Computed values

ZnO (space group P6_3mc) doped with 5.9×10²⁰ cm⁻³ of Zr replacing 1.39% of the Zn atoms (neutral dopants arranged periodically, fixed undoped r2SCAN cell, without spin-orbit interaction) was studied in LAK on r²SCAN geometries (remark: the same calculation in HSE06 missed its lab check), where its rise of the absorption edge (undoped host with as many electrons in rigid bands) equals 1.319 eV, its optical effective mass (undoped host with as many electrons in rigid bands) equals 0.469 m_e and its unscreened plasma energy (undoped host with as many electrons in rigid bands) equals 1.86 eV.
Within HSE06 on r²SCAN geometries, β-phase Ga₂O₃ (C2/m) doped on Ga sites to Si/(Si + Ga) = 2.5 at.% (9.5×10²⁰ Si atoms/cm³) (neutral impurity under periodic boundary conditions, site surrounded by 4 O, cell held at the undoped r2SCAN lattice, without spin-orbit coupling) (remark: this method missed its lab check) is found to have a rise of the absorption edge (undoped host with as many electrons in rigid bands) of 1.058 eV, an optical effective mass (undoped host with as many electrons in rigid bands) of 0.413 m_e and a unscreened plasma energy (undoped host with as many electrons in rigid bands) of 1.78 eV.
Within HSE06 on r²SCAN geometries, S-substituted InAs (F-43m, 3.12% S occupancy on the As site, 5.6×10²⁰ cm⁻³) (periodically arranged neutral impurities, cell dimensions from r2SCAN+rVV10 for the undoped crystal, no spin-orbit interaction) (remark: this method missed its lab check; the sampled k-points may miss some valleys) is found to have a rise of the absorption edge (undoped host with as many electrons in jellium) of 1.449 eV, an optical effective mass (undoped host with as many electrons in jellium) of 0.228 m_e and a unscreened plasma energy (undoped host with as many electrons in jellium) of 1.83 eV.
Ge (Fd-3m) with Bi on 3.12% of the Ge sites (1.4×10²¹ cm⁻³) (periodic array of neutral dopants, at the undoped r2SCAN lattice, no spin-orbit coupling, conduction band edge taken at L) was studied in TASK on r²SCAN geometries (remark: the same calculation in HSE06 missed its lab check; the sampled k-points may miss some valleys), where its rise of the absorption edge (undoped host with as many electrons in jellium) equals 0.659 eV, its optical effective mass (undoped host with as many electrons in jellium) equals 0.193 m_e and its unscreened plasma energy (undoped host with as many electrons in jellium) equals 3.12 eV.
Within r2SCAN meta-GGA, β-Ga2O3 (C2/m) with Cl on 1.67% of the O sites (9.5×10²⁰ cm⁻³) (periodic array of neutral dopants, site beside 3 Ga (1 of them tetrahedral), at the undoped r2SCAN lattice, no spin-orbit coupling) (remark: the same calculation in HSE06 missed its lab check) is found to have a rise of the absorption edge (undoped host with as many electrons in rigid bands) of 1.048 eV, an optical effective mass (undoped host with as many electrons in rigid bands) of 0.426 m_e and a unscreened plasma energy (undoped host with as many electrons in rigid bands) of 1.76 eV.
InP (F-43m) with Se on 3.7% of the P sites (7.3×10²⁰ cm⁻³) (periodic array of neutral dopants, at the undoped r2SCAN+rVV10 lattice, no spin-orbit coupling) was studied in LAK on r²SCAN geometries (remark: the same calculation in HSE06 missed its lab check; the sampled k-points may miss some valleys), where its rise of the absorption edge (undoped host with as many electrons in jellium) equals 0.917 eV, its optical effective mass (undoped host with as many electrons in jellium) equals 0.302 m_e and its unscreened plasma energy (undoped host with as many electrons in jellium) equals 1.82 eV.
Within r2SCAN meta-GGA, Ge (Fd-3m) with In on 0.463% of the Ge sites (2.0×10²⁰ cm⁻³) (periodic array of neutral dopants, at the undoped r2SCAN lattice, no spin-orbit coupling, conduction band edge taken at L) (remark: the same calculation in HSE06 missed its lab check) is found to have a rise of the absorption edge of 0.317 eV, an optical effective mass of the holes of 0.264 m_e and a unscreened plasma energy of 1.03 eV.
Within r2SCAN meta-GGA, Ge-substituted InAs (F-43m, 1.56% Ge occupancy on the In site, 2.8×10²⁰ cm⁻³) (periodically arranged neutral impurities, cell dimensions from r2SCAN+rVV10 for the undoped crystal, no spin-orbit interaction) (remark: the same calculation in HSE06 missed its lab check; the sampled k-points may miss some valleys) is found to have a rise of the absorption edge (undoped host with as many electrons in jellium) of 1.287 eV, an optical effective mass (undoped host with as many electrons in jellium) of 0.233 m_e and a unscreened plasma energy (undoped host with as many electrons in jellium) of 1.28 eV.
InP (F-43m) with Te on 6.25% of the P sites (1.2×10²¹ cm⁻³) (periodic array of neutral dopants, at the undoped r2SCAN+rVV10 lattice, no spin-orbit coupling) was studied in HSE06 on r²SCAN geometries (remark: this method missed its lab check), where its rise of the absorption edge (undoped host with as many electrons in rigid bands) equals 1.220 eV, its optical effective mass (undoped host with as many electrons in rigid bands) equals 0.293 m_e and its unscreened plasma energy (undoped host with as many electrons in rigid bands) equals 2.40 eV.
Within HSE06 on r²SCAN geometries, GaAs (F-43m) with Si on 6.25% of the Ga sites (1.4×10²¹ cm⁻³) (periodic array of neutral dopants, at the undoped r2SCAN lattice, no spin-orbit coupling) (remark: this method missed its lab check; the sampled k-points may miss some valleys) is found to have a rise of the absorption edge (undoped host with as many electrons in jellium) of 0.875 eV, an optical effective mass (undoped host with as many electrons in jellium) of 0.233 m_e and a unscreened plasma energy (undoped host with as many electrons in jellium) of 2.85 eV.
InGaZnO4 (R3m) with Ti on 25% of the Ga sites (3.1×10²¹ cm⁻³) (crystal with Ga and Zn in separate layers, periodic array of neutral dopants, at the undoped r2SCAN lattice, no spin-orbit coupling) was studied in r2SCAN meta-GGA (remark: the same calculation in HSE06 missed its lab check; dopant states pin the Fermi level, so the carrier count is an estimate), where its rise of the absorption edge (undoped host with as many electrons in rigid bands) equals 1.470 eV, its optical effective mass (undoped host with as many electrons in rigid bands) equals 0.510 m_e and its unscreened plasma energy (undoped host with as many electrons in rigid bands) equals 2.08 eV.
Within LAK on r²SCAN geometries, ZnO (P63mc) with Hf on 1.39% of the Zn sites (5.9×10²⁰ cm⁻³) (periodic array of neutral dopants, at the undoped r2SCAN lattice, no spin-orbit coupling) (remark: the same calculation in HSE06 missed its lab check) is found to have a rise of the absorption edge (undoped host with as many electrons in rigid bands) of 1.319 eV, an optical effective mass (undoped host with as many electrons in rigid bands) of 0.469 m_e and a unscreened plasma energy (undoped host with as many electrons in rigid bands) of 1.86 eV.